Simulation summary

hydroxylated monoclinic HfO₂(001) slab carrying 7.6 bridging OH groups per square nanometer, band of the bend of OH bonded to three Hf (mixed with the bend of OH bonded to two Hf; antisymmetric Hf-O stretch of O bonded to three Hf; the lower in wavenumber of 2 such; one mode per cell) at the reacting site after the step O-H* + HfCl4 → O-HfCl3* + HCl, simulation cell of 1.1 nm² by r²SCAN+rVV10 (remark: the product may have lower forms; less sure, as it couples to atoms that were held) -> fraction of the band's vibrational character from the assigned motion 26 %
gas-phase formation of Sn(SiCl₃)Cl and HCl from SnCl₂ and SiHCl₃ by silylation by ωB97X-D3(BJ) -> bond length r(Sn–Cl) (reactant 1, reacting bond) 2.35 angstrom, MBO of the reacting Sn–Cl bond in reactant 1 1.01, q(Sn) (Hirshfeld, reactant 1) 0.49 e, H–Si bond length (reacting bond, second reactant) 1.47 angstrom, Mayer bond order of the reacting H-Si bond in the second reactant 0.94
CO₂ adsorbate on a clean GaN(101̄0) substrate, intact molecule, surface coverage 1.01 nm^-2 by HSE06-D3//r²SCAN+rVV10 (remark: not checked against measurements) -> adsorption energy (negative if bound) -1.84 eV
Si–Ge scission in SiGe by F⁻(aq) with NH₄⁺(aq) (cluster model: SiH₂(OH)-GeH₃), explicit solvation by 3 extra waters, 1 molar etchant in preassociated form, associative channel by LC-ωPBE-D3(BJ)/SMD//B3LYP-D4 (remark: this method missed its lab check; ωB97M-V's barriers for Ge and SiGe are far above those from measured etch rates) -> effective activation Gibbs energy at 25 °C (maximum rise above the lowest preceding minimum, reactants included) 60.7 kJ mol⁻¹, log10 of the per-bond transition state theory rate in s⁻¹ at 25 °C with 1 M preformed etchant complex 2.2